* LiHAs2O6 [R32, rhombohedral]: PBE+D3(BJ) (remark: doubtful) mean distance d_avg of the 3 nearest atoms from the As site 1.824 Å